Within r²SCAN, ScAu4Zn3 [#123] (lattice parameters set to TiAu4Zn3 values) is found to have a mean distance to the nearest neighbour of 2.729 Å and a mean distance from the Sc site to its 8 nearest neighbours of 2.794 Å.

Li2Be2PAs [#99] was studied in r²SCAN, where its theoretical smallest direct gap equals 1.877 eV.

Y3AlN4 [#160] was studied in PBEsol (remark: without LO-TO splitting), where its highest zone-center phonon frequency equals 732 cm⁻¹.

GdHAt2 [P63/mmc] (on the lattice of LuHAt2) was studied in MGGAC, where its net magnetic moment equals 1.75 μB per atom.